1. alpha-quartz SiO₂ (P3₂21): non-SCC DFTB (tight binding) relative energy E_rel (reference: P21 structure) -6.42 meV/atom
2. ordered Hf₀.₅Zr₀.₅O₂ (Cmmm): RPBE relative energy E_rel (reference: P21 structure) 23.05 meV/atom